First-principles data

O vacancy near the SiO₂ interface on the polar faces of 4H-SiC (model 3), a-SiO₂, 3.2 Å from interface 1 with the Si-terminated (0001) face of 4H-SiC, 2-Si-bonded site / HSE06 (remark: one site in one model; one charge is only metastable; this method missed its lab check; includes rebonding) / optical transition level for charge -1 → 0 above EV of 4H-SiC 1.57 eV / relaxation energy after the vertical transition from charge -1 to 0 4.10 eV / total mass-weighted displacement, 0/-1 8.5 amu^½ Å